Compound	Symmetry	Case	Method	Result
1T-palladium ditelluride	-	-	PBEsol+DMFT	maximum PM-phase persistent d-shell moment 0.033 Bohr magnetons; max. d-shell μ_inst 0.807 Bohr magnetons; mass enhancement factor 1.019
A15 niobium-germanium	Pm-3n	-	PBEsol+DMFT	maximum PM-phase persistent d-shell moment 0.159 Bohr magnetons; max. d-shell μ_inst 1.729 Bohr magnetons; mass enhancement factor 1.120
Co1 Ru2 Sc3	P4/mmm	-	PBEsol+DMFT	maximum PM-phase persistent d-shell moment 0.191 Bohr magnetons; max. d-shell μ_inst 1.415 Bohr magnetons; mass enhancement factor 1.203
Fe1 Hf3 Se2 Zr3	P-62m	1 + 1 superlattice	PBEsol+DMFT	maximum PM-phase persistent d-shell moment 0.276 Bohr magnetons; max. d-shell μ_inst 1.748 Bohr magnetons; mass enhancement factor 1.089
B2 C1 La2 N1 Rh2	P4mm	1 + 1 superlattice	PBEsol+DMFT	maximum PM-phase persistent d-shell moment 0.059 Bohr magnetons; max. d-shell μ_inst 1.219 Bohr magnetons; mass enhancement factor 1.043
Mo1 O4 Sn1	I41md	-	PBEsol+DMFT	maximum PM-phase persistent d-shell moment 1.758 Bohr magnetons; max. d-shell μ_inst 2.164 Bohr magnetons
Ir3NiAu	P2/m	1 + 1 superlattice	PBEsol+DMFT	maximum PM-phase persistent d-shell moment 0.295 Bohr magnetons; max. d-shell μ_inst 1.038 Bohr magnetons; mass enhancement factor 1.317
Nb1 W3	Immm	-	PBEsol+DMFT	maximum PM-phase persistent d-shell moment 0.075 Bohr magnetons; max. d-shell μ_inst 1.699 Bohr magnetons; mass enhancement factor 1.019
Ag3 Ti1	Pmmn	-	PBEsol+DMFT	maximum PM-phase persistent d-shell moment 0.539 Bohr magnetons; max. d-shell μ_inst 1.794 Bohr magnetons; mass enhancement factor 1.440
Rh1 S1 Sb1	P213	-	PBEsol+DMFT	maximum PM-phase persistent d-shell moment 0.000 Bohr magnetons; max. d-shell μ_inst 1.158 Bohr magnetons
L12 VIr3	-	-	PBEsol+DMFT	maximum PM-phase persistent d-shell moment 0.125 Bohr magnetons; max. d-shell μ_inst 1.817 Bohr magnetons; mass enhancement factor 1.092
Pt4CoNi	P4/nmm	-	PBEsol+DMFT	maximum PM-phase persistent d-shell moment 1.334 Bohr magnetons; max. d-shell μ_inst 1.803 Bohr magnetons; mass enhancement factor 2.097